DFT results

r2SCAN+rVV10 predicts that orthorhombic VOF3 (Cmc2_1) has a mean electron mass of 3.70 m_e. r²SCAN gives Fe5Zn2Al (I4/mmm) a density of 7.33 g/cm³. r2SCAN + spin-orbit coupling gives triclinic C12H36Br8N6O2Pd3 (P-1) a valence spin splitting of 0.00 meV, a valence spin splitting coefficient α of 0.00 eV Å, a conduction spin splitting of 0.00 meV and a conduction spin splitting coefficient α of 0.00 eV Å. r²SCAN gives Ca6Au5Bi (Cmmm) a plasma frequency of 3.93 eV, a rms Fermi velocity of 5.45 ×10⁵ m/s, a resistivity times mean free path of 19.1 ×10⁻¹⁶ Ω m², a lowest plasma frequency of 3.35 eV, a highest plasma frequency of 4.50 eV and a resistivity times mean free path along best axis of 14.9 ×10⁻¹⁶ Ω m².